Calculated properties

We ran PBEsol on HSE06 geometries on the V(Ga) defect in monoclinic gallium oxide (charge -2, spin 1/2, on the Ga site with 4 O at a mean 1.84 Å, about Cs symmetry, nucleus: Ga with 6 O at 1.92 to 2.05 Å, part of the defect, 3.64 Å from the atom with the most spin) (remark: the state is in doubt; the isotropic part lacks core polarization) and found that its isotropic hf interaction constant a of ⁶⁹Ga is -7.96 MHz and its axial hyperfine coupling constant b of ⁶⁹Ga (with A∥ = a + 2b) is 0.42 MHz. We ran PBEsol on HSE06 geometries on the Co(Ga) defect in wurtzite gallium nitride in No. 186 (charge 0, spin 2, about Cs symmetry, nucleus: Ga with 4 N at 1.94 to 1.96 Å, 3.18 Å from the atom with the most spin) (remark: not a gapped ground state in this method; the isotropic part lacks core polarization) and found that its isotropic hf interaction constant a of ⁶⁹Ga is 3.10 MHz and its axial hyperfine coupling constant b of ⁶⁹Ga (with A∥ = a + 2b) is 1.50 MHz. When the O(i)–Al(Ga) complex in IGZO (InGaZnO4) in No. 10 (Ga and Zn ordered in rows, charge +1, spin 1/2, about Cs symmetry, nucleus: Ga with 5 O at 1.89 to 2.06 Å, 4.28 Å from the atom with the most spin) is calculated with DD-PBE0 on HSE06 geometries (remark: the isotropic part lacks core polarization), the isotropic hf interaction constant a of ⁶⁹Ga is -1.29 MHz and the axial hyperfine coupling constant b of ⁶⁹Ga (with A∥ = a + 2b) is 0.15 MHz.